[B2GP-PLYP-D3(BJ)//ωB97X-D3(BJ)] dissociative attachment process e + MoO2FCl → O⁻ + MoOFCl in the gas phase (remark: not checked against measurements): 0 K thermochemical limit for the reaction = 5.12 eV
[r2SCAN-D4//ωB97X-D3(BJ)] gas-phase dissociative electron attachment e⁻ + Zn(allyl)Me → ZnMe + allyl⁻ (remark: not checked against measurements): 0 K thermochemical limit for the reaction = 1.86 eV
[B2GP-PLYP-D3(BJ)//ωB97X-D3(BJ)] gas-phase ion-pair formation e⁻ + Zr(MeCp)2 → Zr(MeCp)⁺ + MeCp⁻ + e⁻ (remark: not checked against measurements): 0 K thermochemical limit for the reaction = 8.63 eV
[PBE0-D3(BJ)//ωB97X-D3(BJ)] gas-phase dissociative electron attachment e⁻ + ScCl2(NHMe) → ScCl(NHMe)⁻ + Cl (remark: not checked against measurements): 0 K thermochemical limit for the reaction = 4.44 eV
[B2GP-PLYP-D3(BJ)//ωB97X-D3(BJ)] fragmentation of an isolated Ru(CO)4(NH3) molecule into Ru(CO)3(NH3)⁻ and CO upon electron attachment (remark: not checked against measurements): 0 K thermochemical limit for the reaction = 0.41 eV
[ωB97M-V//ωB97X-D3(BJ)] dissociative ionization of gas-phase TaHCl3 by electron impact to give TaCl3⁺ + H + 2e⁻ (remark: not checked against measurements): 0 K thermochemical limit for the reaction = 10.48 eV
[CCSD(T)//ωB97X-D3(BJ)] gas-phase electron-impact dissociative ionization FeBr(CO) + e⁻ → Br⁺ + Fe(CO) + 2e⁻ (remark: not checked against measurements; a ground state's spin is unsure): 0 K thermochemical limit for the reaction = 16.04 eV
[ωB97M-V//ωB97X-D3(BJ)] gas-phase ion-pair formation e⁻ + CoCp(N2) → Co(N2)⁺ + Cp⁻ + e⁻ (remark: not checked against measurements): 0 K thermochemical limit for the reaction = 8.39 eV